monoclinic Ca2Mn3O8 in C2/m, monoclinic
functional: r2SCAN
energy gain of the most stable spin configuration, collinear or otherwise, over ferromagnetic alignment: 11 meV per magnetic atom